formula	system	method	remark	length of the jump through the saddle point [Å]	maximum net host-atom displacement Δr_max for the jump [Å]	migration energy Em for that individual jump from its shallower side, computed with coarser settings [eV]	diffusion barrier of that individual hop from its more stable site, with coarser settings [eV]
SiO2 with an amorphous structure	one He atom, at one cell's bottleneck, in a ring of 7 Si and 7 O atoms, centred 2.29 Å from the nearest atom of the undisturbed glass, closest contact He to O 2.38 Å	r²SCAN+rVV10	a learned potential made the glass	4.4	0.0	0.20	0.22